Computed values

compound	system	method	remark	result
amorphous In-Ga-Zn oxide (In:Ga:Zn = 1:2:1)	O atom (bonded to 2 In and 1 Ga; 2.40 Å from the defect) at an O vacancy (charge 0; the missing O was bonded to 1 In and 2 Ga; nearest metals In at 1.6 Å, Ga at 1.7 Å, Ga at 2.9 Å, In at 3.1 Å and Zn at 3.4 Å)	HSE06 on r2SCAN geometries	such values missed their lab check; a learned potential made the glass; includes a lasting rearrangement of the glass	electric quadrupole coupling constant C_Q of the O-17 nucleus -4.05 MHz
amorphous In-Ga-Zn-O (In:Ga:Zn = 1:3:2)	O atom (bonded to 2 In and 2 Zn at 1.95 to 2.19 Å), defect-free, melt-quenched sample 3	HSE06 on r2SCAN geometries	such values missed their lab check; a learned potential made the glass; the sign means little, as η is near 1	electric quadrupole coupling constant C_Q of the O-17 nucleus -1.76 MHz
amorphous In-Ga oxide (In:Ga = 1:2)	O atom (bonded to 2 In and 2 Ga; 2.71 Å from the defect) at an O vacancy holding one H (charge +1; as H on metal; the missing O was bonded to 1 In and 3 Ga; nearest metals Ga at 2.1 Å, Ga at 2.1 Å, In at 2.2 Å, Ga at 2.4 Å and Ga at 3.2 Å)	LAK on r2SCAN geometries	such values missed their lab check; a learned potential made the glass	electric quadrupole coupling constant C_Q of the O-17 nucleus 1.61 MHz
a-InGaZnO4 (cooling rate 3 K/ps)	O atom (bonded to 1 In and 2 Ga; 3.27 Å from the defect) at interstitial H (charge +1; as a hydroxyl; nearest metals Zn at 2.3 Å, In at 2.7 Å, In at 2.7 Å, In at 2.8 Å and Zn at 3.0 Å)	r²SCAN	such values missed their lab check; a learned potential made the glass	electric quadrupole coupling constant C_Q of the O-17 nucleus 4.83 MHz; asymmetry parameter η of the electric field gradient tensor 0.64
amorphous In-Ga-O with In:Ga = 3:1	O atom (bonded to 3 In and 1 Ga at 1.98 to 2.18 Å), defect-free, melt-quenched sample 2	LAK on r2SCAN geometries	such values missed their lab check; a learned potential made the glass	electric quadrupole coupling constant C_Q of the O-17 nucleus 1.30 MHz
amorphous In-Ga-Zn-O (In:Ga:Zn = 2:1:1)	O atom (bonded to 4 In; to 2 In and 1 Ga without the defect; 2.58 Å from the defect) at interstitial H (charge -1; as H on metal; nearest metals Ga at 1.5 Å, In at 2.3 Å, In at 2.9 Å, In at 3.1 Å and In at 3.3 Å)	LAK on r2SCAN geometries	such values missed their lab check; a learned potential made the glass; usually not the lowest form at this charge; includes a lasting rearrangement of the glass	electric quadrupole coupling constant C_Q of the O-17 nucleus 1.88 MHz
amorphous In-Ga-Zn oxide (In:Ga:Zn = 2:2:1)	O atom (bonded to 2 In and 1 Ga at 1.83 to 2.21 Å), defect-free, quenched sample 2	r²SCAN	such values missed their lab check; a learned potential made the glass	electric quadrupole coupling constant C_Q of the O-17 nucleus 5.38 MHz; asymmetry parameter η of the electric field gradient tensor 0.52
amorphous In-Zn-O with In:Zn = 2:1	O atom (bonded to 3 In and 1 Zn; 3.49 Å from the defect) at interstitial H (charge +1; as a hydroxyl; nearest metals Zn at 2.3 Å, In at 2.6 Å, In at 2.7 Å, In at 2.8 Å and In at 2.8 Å)	LAK on r2SCAN geometries	such values missed their lab check; a learned potential made the glass	electric quadrupole coupling constant C_Q of the O-17 nucleus -2.64 MHz
amorphous In-Ga-Zn-O (In:Ga:Zn = 10:1:1)	O atom (bonded to 2 In and 1 Ga; 3.61 Å from the defect) at an O vacancy holding one H (charge -1; as H on metal; the missing O was bonded to 3 In; nearest metals In at 2.1 Å, In at 2.2 Å, In at 2.4 Å, Ga at 2.9 Å and In at 3.5 Å)	LAK on r2SCAN geometries	such values missed their lab check; a learned potential made the glass; it may ionize in a larger cell; metals trap two of the electrons, and in HSE06 such forms are almost never as stable as charge +1; includes a lasting rearrangement of the glass	electric quadrupole coupling constant C_Q of the O-17 nucleus 3.48 MHz
amorphous In-Ga-O with In:Ga = 1:1	O atom (bonded to 2 In and 2 Ga; 3.45 Å from the defect) at an O vacancy holding two H (charge +2; as one H on metal and a hydroxyl; the missing O was bonded to 1 In and 2 Ga; nearest metals Ga at 1.6 Å, In at 2.1 Å, Ga at 2.7 Å, Ga at 3.0 Å and In at 3.2 Å)	r²SCAN	such values missed their lab check; a learned potential made the glass	electric quadrupole coupling constant C_Q of the O-17 nucleus 2.70 MHz; asymmetry parameter η of the electric field gradient tensor 0.70
amorphous Ga-Zn-O with Ga:Zn = 2:1	O atom (bonded to 2 Ga and 1 Zn; 3.13 Å from the defect) at an O vacancy holding one H (charge +1; as H on metal; the missing O was bonded to 2 Ga and 1 Zn; nearest metals Ga at 1.8 Å, Zn at 2.0 Å, Ga at 2.5 Å, Zn at 3.1 Å and Ga at 3.3 Å)	LAK on r2SCAN geometries	such values missed their lab check; a learned potential made the glass	electric quadrupole coupling constant C_Q of the O-17 nucleus 5.00 MHz
amorphous In-Ga-Zn-O (In:Ga:Zn = 5:1:3)	O atom (bonded to 4 In; 3.61 Å from the defect) at interstitial H (charge -1; as a hydroxyl; nearest metals Zn at 2.7 Å, In at 2.8 Å, In at 2.8 Å, In at 2.8 Å and Zn at 2.9 Å)	LAK on r2SCAN geometries	such values missed their lab check; a learned potential made the glass; it may ionize in a larger cell; metals trap two of the electrons, and in HSE06 such forms are almost never as stable as charge +1; includes a lasting rearrangement of the glass	electric quadrupole coupling constant C_Q of the O-17 nucleus 1.75 MHz
amorphous Ga-Zn-O with Ga:Zn = 1:2	O atom (bonded to 2 Ga and 1 Zn at 1.82 to 1.94 Å), defect-free, melt-quenched sample 2	HSE06 on r2SCAN geometries	such values missed their lab check; a learned potential made the glass	electric quadrupole coupling constant C_Q of the O-17 nucleus 4.73 MHz
amorphous In-Ga-O with In:Ga = 2:1	O atom (bonded to 2 In and 1 Ga; 3.04 Å from the defect) at an O vacancy (charge 0; the missing O was bonded to 2 In and 1 Ga; nearest metals In at 1.7 Å, In at 1.7 Å, Ga at 2.6 Å, Ga at 3.1 Å and Ga at 3.3 Å)	HSE06 on r2SCAN geometries	such values missed their lab check; a learned potential made the glass; it may ionize in a larger cell	electric quadrupole coupling constant C_Q of the O-17 nucleus 4.59 MHz
amorphous In-Zn-O with In:Zn = 5:1	O atom (bonded to 3 In and 1 Zn; 3.88 Å from the defect) at an O vacancy holding two H (charge +2; as one H on metal and a hydroxyl; the missing O was bonded to 4 In and 1 Zn; nearest metals Zn at 2.0 Å, In at 2.3 Å, In at 2.6 Å, In at 2.7 Å and In at 2.8 Å)	LAK on r2SCAN geometries	such values missed their lab check; a learned potential made the glass	electric quadrupole coupling constant C_Q of the O-17 nucleus -1.66 MHz
amorphous In-Ga-Zn oxide (In:Ga:Zn = 5:1:6)	O atom (bonded to 2 In, 1 Ga and 1 Zn; 3.51 Å from the defect) at interstitial H (charge -1; as H on metal; nearest metals Zn at 1.6 Å, In at 2.0 Å, Zn at 3.0 Å, Ga at 3.1 Å and Zn at 3.2 Å)	r²SCAN	such values missed their lab check; a learned potential made the glass; usually not the lowest form at this charge	electric quadrupole coupling constant C_Q of the O-17 nucleus 1.25 MHz; asymmetry parameter η of the electric field gradient tensor 0.41
amorphous Ga-Zn-O with Ga:Zn = 1:1	O atom (bonded to 2 Ga and 1 Zn; 3.43 Å from the defect) at interstitial H (charge -1; as a hydroxyl; nearest metals Ga at 2.2 Å, Ga at 2.4 Å, Zn at 2.4 Å, Zn at 2.6 Å and Zn at 2.7 Å)	LAK on r2SCAN geometries	such values missed their lab check; a learned potential made the glass; metals trap two of the electrons, and in HSE06 such forms are almost never as stable as charge +1; includes a lasting rearrangement of the glass	electric quadrupole coupling constant C_Q of the O-17 nucleus 5.05 MHz
amorphous In-Ga-Zn-O (In:Ga:Zn = 4:1:1)	O atom (neighbours Ga at 1.96 Å (which has 4 O), In at 2.11 Å (5 O), In at 2.16 Å (5 O), In at 2.65 Å (6 O); 1.96 Å from the defect) at an O vacancy (charge +2; the missing O was bonded to 3 In and 1 Ga; nearest metals In at 2.2 Å, In at 2.3 Å, In at 2.4 Å, Ga at 2.4 Å and In at 3.1 Å)	r²SCAN	such values missed their lab check; a learned potential made the glass	electric quadrupole coupling constant C_Q of the O-17 nucleus 3.40 MHz; asymmetry parameter η of the electric field gradient tensor 0.55
In2O3 in the amorphous state	O atom (bonded to 4 In; 3.15 Å from the defect) at an O vacancy (charge +2; the missing O was bonded to 3 In; nearest metals In at 2.1 Å, In at 2.5 Å, In at 3.3 Å, In at 3.4 Å and In at 3.5 Å)	HSE06 on r2SCAN geometries	such values missed their lab check; a learned potential made the glass; includes a lasting rearrangement of the glass	electric quadrupole coupling constant C_Q of the O-17 nucleus 3.11 MHz
amorphous In-Zn-O with In:Zn = 1:3	O atom (of a hydroxyl; neighbours Zn at 1.98 Å (which has 4 O), In at 2.17 Å (5 O), Zn at 2.33 Å (5 O); H at 0.996 Å; 1.0 Å from the defect) at interstitial H (charge +1; as a hydroxyl; nearest metals Zn at 2.5 Å, In at 2.6 Å, Zn at 2.6 Å, Zn at 2.6 Å and Zn at 2.6 Å)	r²SCAN	such values missed their lab check; a learned potential made the glass	electric quadrupole coupling constant C_Q of the O-17 nucleus -4.66 MHz; asymmetry parameter η of the electric field gradient tensor 0.66
amorphous In-Ga-Zn-O (In:Ga:Zn = 1:4:1)	O atom (bonded to 1 In, 1 Ga and 1 Zn; to 1 In, 2 Ga and 1 Zn without the defect; 2.93 Å from the defect) at interstitial H (charge -1; as H on metal; nearest metals Zn at 1.6 Å, Ga at 1.8 Å, Ga at 2.7 Å, Ga at 3.4 Å and Ga at 3.4 Å)	HSE06 on r2SCAN geometries	such values missed their lab check; a learned potential made the glass; usually not the lowest form at this charge	electric quadrupole coupling constant C_Q of the O-17 nucleus -3.84 MHz
amorphous In-Ga-Zn-O (In:Ga:Zn = 4:2:3)	O atom (bonded to 2 In and 2 Ga; 2.43 Å from the defect) at an O vacancy holding two H (charge 0; as two H on metals; the missing O was bonded to 3 In and 1 Zn; nearest metals Zn at 2.1 Å, In at 2.2 Å, In at 2.3 Å, In at 2.5 Å and Zn at 3.1 Å)	r²SCAN	such values missed their lab check; a learned potential made the glass	electric quadrupole coupling constant C_Q of the O-17 nucleus 2.70 MHz; asymmetry parameter η of the electric field gradient tensor 0.70
amorphous In-Ga-Zn-O (In:Ga:Zn = 1:3:6)	O atom (bonded to 1 Ga and 2 Zn at 1.83 to 1.95 Å), defect-free, melt-quenched sample 3	HSE06 on r2SCAN geometries	such values missed their lab check; a learned potential made the glass	electric quadrupole coupling constant C_Q of the O-17 nucleus 4.79 MHz